OFR2 gives WC-type zirconium monotelluride a DOS near EF (about ±0.4 eV) of 0.269 states/eV per atom.

vdW-DF3-opt1 predicts that a molybdenum substitutional on vanadium (site 1 of 3) in Al1 V5 (C2/m) (1/20 substitution) has a DOS near EF (about ±0.4 eV) of 1.112 states/eV per atom.

N12 gives neutral antisite zinc on the vanadium sublattice in Ru2 V1 Zn1 (Fm3̄m) (32-atom supercell) a DOS near EF (about ±0.4 eV) of 0.864 states/eV per atom.

DFT (PBEsol) predicts that Se8 Si1 Ta4 (F4̄3m) has a DOS near EF (about ±0.4 eV) of 0.576 states/eV per atom.

DFT (PBEsol) gives a vanadium substitutional on manganese in Ga5 Mn2 (P4/mbm) (1/12 substitution) a DOS near EF (about ±0.4 eV) of 0.461 states/eV per atom, a spin polarization around the Fermi energy of -11.54 %, a net spin magnetization integrated over the cell of 23.31 Bohr magnetons and a largest local magnetic moment (spin contribution) of 2.341 Bohr magnetons.

DFT (r2SCAN) predicts that a sulfur substitutional on nitrogen (next to 2 Hf and 4 Y) in Hf1 N5 Y4 (I4/m) (1/15 substitution) has a DOS near EF (about ±0.4 eV) of 0.164 states/eV per atom.

SG4 predicts that an antimony substitutional on nitrogen in As1 In4 N1 P2 (Pmm2) (1/4 substitution) has a DOS near EF (about ±0.4 eV) of 0.077 states/eV per atom.

vdW-DF-cx predicts that VIr7 (Fm-3m) has a DOS near EF (about ±0.4 eV) of 0.811 states/eV per atom.

HISS predicts that a neutral selenium vacancy defect (site 1 of 5) in Pt2 S1 Se5 Ta1 (Cm) (36-atom supercell) (remark: doubtful: the average over energy may be far from the value at the Fermi level itself, and can even change the other way) has a DOS near EF (about ±0.4 eV) of 0.139 states/eV per atom.

DFT (LDA) predicts that a neutral Y vacancy in Y2AgGa9 (P4/mmm) (24-atom cell) has a DOS near EF (about ±0.4 eV) of 0.382 states/eV per atom.

vdW-DF-cx predicts that C4 Hf1 Ta2 W1 (Cm) has a DOS near EF (about ±0.4 eV) of 0.316 states/eV per atom.

HISS predicts that a titanium substitutional on scandium (8-fold site) in Co1 Ir1 Ni2 Sc4 (R3̄m) (1/16 substitution) has a DOS near EF (about ±0.4 eV) of 0.464 states/eV per atom.